First-principles data

Within DFT (PBEsol), a (110) slab of MgRhCuSn (F-43m, #216) (thickness t = 8.9 Å) is found to have a surface formation energy of 1.03 J m-2.
A (110) slab of Zr2NbIn (P4/mmm, #123) (thickness t = 12.4 Å) was studied in HSE12s+SOC (remark: doubtful: it includes the strain energy of another functional's geometry), where its surface formation energy equals 1.79 J m-2.
Within r2SCAN+D3(BJ), a (10-10) slab of Li4BaBi2 (R-3m, #166) (thickness t = 4.2 Å) (remark: doubtful: the cells may differ in a second way, such as a distortion that only some of them made, so their differences needn't come from the stated change) is found to have a surface formation energy of 0.74 J m-2.
The (100) surface of SrCaSi4 (I-4m2) (6.5 Å film) was studied in HSE03+SOC (remark: doubtful: it includes the strain energy of another functional's geometry), where its surface formation energy equals 0.84 J m-2.
A (010) slab of Y3Co2Sn3 (C2/m, #12) (thickness t = 6.5 Å) was studied in AM05 (remark: doubtful: it includes the strain energy of another functional's geometry), where its surface formation energy equals 1.63 J m-2.
Within DFT (PBEsol), a (110) slab of Ag7Al3 (Pmm2, #25) (thickness t = 7.1 Å) is found to have a surface formation energy of 0.90 J m-2.
Within DFT (PBEsol), a (11-20) slab of Nb4InC2P (P-6m2, #187) (thickness t = 6.4 Å) is found to have a surface formation energy of 2.63 J m-2.
Within r2SCAN+SOC, a (10-10) slab of La2Rh3Zn (P63/mmc, #194) (thickness t = 9.6 Å) (remark: doubtful: it includes the strain energy of another functional's geometry) is found to have a surface formation energy of 1.31 J m-2.